First-principles data

InAl4P4As (Imm2) was studied in r2SCAN, where its formation enthalpy equals -0.64 eV/atom.